Calculated properties

With GFN1-xTB (tight binding), we obtain for Al4NP3 in R3m a volume per atom of 19.4 A^3/atom.

Calculations on PdB in Cmcm with r2SCAN+rVV10 yield a DOS near EF (about ±0.2 eV) of 0.339 states/eV per atom and a mean magnitude of the group velocity on the Fermi surface of 5.763 10⁵ m/s.

Calculations on Co7Al in Fm-3m (+0.75% uniaxial strain along [001]) with PBEsol+DMFT yield a largest lasting magnetic moment of any d shell in the paramagnetic regime of 0.736 Bohr magnetons, a largest equal-time local magnetic moment of any d shell of 1.648 Bohr magnetons and a QP mass enhancement of 2.089.

Calculations on RbSbTe2 in R3m with GGA-PBEsol yield a formation enthalpy of -0.50 eV per atom.

Calculations on chalcopyrite copper indium sulfide in I-42d (+3% biaxial strain in the (001) plane) with DFT-LDA yield a lowest Γ-point phonon frequency excluding acoustic modes (imaginary reported as negative) of 73.09 cm^-1.

With r²SCAN, we obtain for Zr2TaNbO8F2 in P2 (+2.25% biaxial strain in the (001) plane, other dimensions held) a strain energy per atom of 15.53 meV/atom and an avg. in-plane stress (+ = tension) of 7.822 GPa.

With SCAN+rVV10, we obtain for niobium diphosphide in C2/m a volume per atom of 15.9 A^3/atom.

Calculations on BrCl in Cmcm (+0.5% biaxial strain in the (100) plane) with r2SCAN+D3(BJ) (remark: doubtful: it relaxed to a cell whose proportions differ from the given one's by over 8%) yield a theoretical band gap of 1.99 eV.

With GGA-PBEsol, we obtain for Ti6CO2 in P-31m a bulk modulus B of 200 GPa.

Calculations on Y2CuO2 in I4/mmm with r²SCAN yield a DOS near EF (about ±0.2 eV) of 0.198 states/eV per atom.

With GGA-PBEsol, we obtain for Hf2IrCu in Fm-3m a volume per atom of 16.8 A^3/atom.

Calculations on Zn6SeSTe4 in I222 with PET-OMat-S+D3(BJ) (machine-learned potential) yield a lowest Γ-point phonon frequency excluding acoustic modes (imaginary reported as negative) of 50.08 cm^-1.

With GGA-PBEsol, we obtain for BAl4As5 in I-4 an εs of 12.1.

With HISS, we obtain for Mo2WAl9 in Fmmm a DOS near EF (about ±0.4 eV) of 0.264 states/eV per atom.

Calculations on MgAg2SiTe4 in I-42m (-1% biaxial strain in the (100) plane) with MACE-MPA-0 (machine-learned potential) yield a lowest Γ-point phonon frequency excluding acoustic modes (imaginary reported as negative) of 35.68 cm^-1.

Calculations on normal spinel magnesium orthostannate with GGA-PBEsol (remark: without LO-TO splitting) yield a maximum zone-center phonon frequency (no LO-TO splitting) of 700 cm^-1.